Calculated properties

| compound | space group | method | N(E_F) [per eV per atom] |
|---|---|---|---|
| lanthanum ruthenium copper nitride (La2RuCuN) | P4/mmm | r²SCAN | 0.39 |
| lanthanum bismuth ruthenium oxide (LaBi2RuO8) | Cmmm | r²SCAN | 0.27 |